{"formula": "Si3Ti5", "sg": "P63/mcm", "case": "Mn5Si3 structure, under uniaxial tensile stress along [2-1-10]", "xc": "DFT-r2SCAN", "remark": "run without spin, though a magnetic state lies lower at the highest stress", "volumetric strain at a tensile strain of 15% [%]": 8.9, "volumetric strain at a tensile strain of 17.5% [%]": 10.4, "volumetric strain at a tensile strain of 20% [%]": 12.2, "volumetric strain at a tensile strain of 22.5% [%]": 14.0}